DFT results

formula  case  theory  remark  coverage-induced shift of the proposed path's energy maximum (vs. clean surface, gas-phase reference) [eV]
the reaction H2* → 2 H* on Ir(111) precovered with 6.8 I per nm²  1.03 nm² cell  optB88-vdW//rev-vdW-DF2  the same calculation in rev-vdW-DF2 missed its lab check on clean surfaces' barriers; getting through the layer probably has a higher barrier; no saddle was found on the path; the clean surface's value is doubtful; it binds differently on the clean surface  0.23
reaction AlH3(N(CH3)3)* → AlH3* + N(CH3)3* on Al-terminated θ-CuAl2(001) precovered with 1.1 dmap per nm²  1.83 nm² cell, dmap: 1-dimethylamino-2-propoxide  RPBE//rev-vdW-DF2  the surface itself rearranges; no saddle was found on the path; the clean surface's cell may differ in width  0.13
the reaction NO* → N* + O* on Mo(110) precovered with 10.7 O per nm²  1.12 nm² cell  rev-vdW-DF2  this method missed its lab check on clean surfaces' barriers; the layer has a lower arrangement that the search missed; the barrier may be too high, as the path starts above the reactants' lowest state; the layer rearranges into a higher form than its reference, and a lower one may exist; no saddle was found on the path; the clean surface's value is doubtful  1.04
RuO4* dissociation to RuO3* + O* on O/Ru(0001) with an initial coverage of 5.9 O atoms/nm²  slab area 1.02 × 10⁻¹⁴ cm² per cell  r2SCAN+rVV10//rev-vdW-DF2  the same calculation in rev-vdW-DF2 missed its lab check on clean surfaces' barriers; no saddle was found on the path; the clean surface's value is doubtful  1.22